Computed values

Ir$_{3}$Zn (space group Pmmm, #47); BEEF-vdW; electronic DOS in a window of about ±0.2 eV centered on the Fermi energy 0.916 states/eV per atom; ⟨v$_{F}$⟩ 3.480 10⁵ m/s; isotropically averaged Drude plasma energy 5.332 eV; direction-averaged resistivity scaling figure of merit (ρ$_{0λ}$) 8.125 10⁻¹⁶ Ω m²
HfNi$_{2}$Ge (space group P6$_{3}$/mmc, #194); LDA; electronic DOS in a window of about ±0.2 eV centered on the Fermi energy 0.646 states/eV per atom